Within HSE06, a neutral Cu vacancy in Pd3AgCu2 [P4/mmm] (24-atom cell, from the pure elements) (remark: doubtful: it includes the strain energy of another functional's geometry) is found to have a formation energy of 1.54 eV.

Neutral antisite Cu on the Y sublattice (CuY) in hexagonal Y₂Ni₃Cu [P6₃/mmc, no. 194] (36-atom supercell, elemental reference states) was studied in PBEsol, where its formation energy equals 0.55 eV.

A neutral Ge monovacancy (VGe) in tetragonal YMn₂Ge₂ [I4/mmm, no. 139] (25-atom supercell, elemental reference states) was studied in PET-OMat-S (machine-learned potential), where its formation energy equals 2.73 eV.

Within PBEsol, a neutral Al vacancy in CaGaAlS4 [Cmcm] (56-atom cell, from the pure elements) is found to have a formation energy of 6.05 eV.

Within PET-OMat-S (machine-learned potential), a neutral In interstitial (Inᵢ) in monoclinic In₅Ga₃As₅Sb₃ [Cm, no. 8] (48-atom supercell, elemental reference states) is found to have a formation energy of 1.62 eV.

A neutral In monovacancy (VIn) (next to 3 N and 1 P) in monoclinic In₄Al₂N₃P₃ [Cm, no. 8] (36-atom supercell, elemental reference states) was studied in r2SCAN, where its formation energy equals 3.12 eV.

Within BEEF-vdW, a neutral In-on-Pd antisite (site 3 of 3) in Ca2Pd4InSb3 [P-4m2] (30-atom cell, from the pure elements) (remark: doubtful: it includes the strain energy of another functional's geometry) is found to have a formation energy of 1.85 eV.

A neutral O monovacancy (VO) in anti-ThCr2Si2-type La₂BiO₂ (25-atom supercell, elemental reference states) was studied in r2SCAN, where its formation energy equals 6.12 eV.

Within LDA, neutral F at an interstitial site (Fᵢ) in orthorhombic GaAl₃As₃Sb [Pmm2, no. 25] (32-atom supercell, elemental reference states) (remark: doubtful: it includes the strain energy of another functional's geometry) is found to have a formation energy of -3.40 eV.

A neutral Al vacancy (site 1 of 3) in InGa3Al3N7 [R3m] (42-atom cell, from the pure elements) was studied in PBEsol, where its formation energy equals 8.96 eV.

Within r²SCAN+SOC, neutral H at an interstitial site (Hᵢ) in tetragonal MgAg₂Cu [I-4m2, no. 119] (36-atom supercell, elemental reference states) (remark: doubtful: it includes the strain energy of another functional's geometry) is found to have a formation energy of 0.54 eV.

A neutral F monovacancy (VF) in tetragonal CsNi₂F₆ [I4₁/amd, no. 141] (36-atom supercell, elemental reference states) was studied in r²SCAN+rVV10 (remark: doubtful: it includes the strain energy of another functional's geometry), where its formation energy equals 2.91 eV.

Within r²SCAN+D3(BJ), a neutral Te monovacancy (VTe) (3-fold site) in rhombohedral InBi₂Te₄ [R-3m, no. 166] (28-atom supercell, elemental reference states) is found to have a formation energy of 1.36 eV.

Within BEEF-vdW, a neutral Sn-on-Y antisite in Y4Sn3 [I-43d] (28-atom cell, Y-rich) (remark: doubtful: it includes the strain energy of another functional's geometry) is found to have a formation energy of 3.48 eV.

Within r²SCAN-L, a neutral Pd monovacancy (VPd) (site 2 of 3) in monoclinic Pd₅AuIn₆ [P2/m, no. 10] (24-atom supercell, elemental reference states) (remark: doubtful: it includes the strain energy of another functional's geometry) is found to have a formation energy of 0.74 eV.

Neutral C at an interstitial site (Cᵢ) in tetragonal Ba₂Al₇Ge [P-4m2, no. 115] (40-atom supercell, elemental reference states) was studied in PET-MAD-S 1.6 (machine-learned potential), where its formation energy equals 0.86 eV.